3C-SiC, Al-for-Si substitution, [defect] = 1×10²⁰ cm⁻³, q = -1, ignoring scattering from mobile carriers / HSE06 (partly with r2SCAN force constants) + T-matrix and Boltzmann transport (remark: the same calculation in r2SCAN missed its lab check on dopants that give free carriers; the defect's scattering is probably a little low) / reduction of the lattice thermal conductivity at 300 K 14 % / added thermal resistivity at 300 K 0.31 m K/kW